First-principles data

We ran PBEsol on Ga replacing Zn in rhombohedral Zn2RbBO3Br2 (#155) (1 in 8) and found that its net spin magnetic moment per cell is 1 μB.
When a neutral I vacancy (6-fold site) in Cs2CuAuI6 (I4/mmm) (30-atom cell) is calculated with AM05, the net spin magnetic moment per cell is 1 μB and the largest atomic spin magnetic moment is 0.247 μB.
We ran PBEsol on Cu substituting for Pd (6-fold site) in MgPd3O6 (Cmmm) (1 in 12) (remark: doubtful: the moment doesn't fit the electron count, so bands are partly filled on this k-mesh) and found that its net spin magnetic moment per cell is 1.257 μB and its largest atomic spin magnetic moment is 0.611 μB.
We ran r²SCAN on Ge replacing In in monoclinic ordered In0.4Al0.6P (#5) (1 in 6) and found that its net spin magnetic moment per cell is 1 μB and its largest atomic spin magnetic moment is 0.142 μB.
When Co17Sb (P-6m2) (far pair) is calculated with AM05 (remark: doubtful), the net spin magnetic moment per cell is 51.4 μB.
When a neutral H monovacancy (site 2 of 2) in tetragonal PtCs2H4 (#136) (28-atom cell) is calculated with PBEsol, the net spin magnetic moment per cell is 1.001 μB and the largest atomic spin magnetic moment is 0.279 μB.
We ran WC on O replacing F (site 3 of 3) in orthorhombic Sn2BaF5I (#51) (1 in 20) (remark: doubtful: the moment doesn't fit the electron count, so bands are partly filled on this k-mesh) and found that its net spin magnetic moment per cell is 0.666 μB and its largest atomic spin magnetic moment is 0.217 μB.
When As replacing Se (site 3 of 3) in trigonal Sn2Hf3S7Se3 (#156) (1 in 9) is calculated with r2SCAN+D3(BJ) (remark: doubtful: the moment doesn't fit the electron count, so bands are partly filled on this k-mesh), the net spin magnetic moment per cell is 0.750 μB and the largest atomic spin magnetic moment is 0.189 μB.